Simulation summary

Compound & System & Theory & Remark & Solute segregation energy, referenced to a substitutional site in bulk CuAl2 (negative values favour segregation) [eV] \\
\hline
Ti on the Al site at the (101)[010] symmetric tilt grain boundary in θ-CuAl2 & substituting on the most compressed Al site, one solute atom per 0.92 nm² & r²SCAN & not checked against measurements; a lower structure of the clean boundary exists & 0.49 \\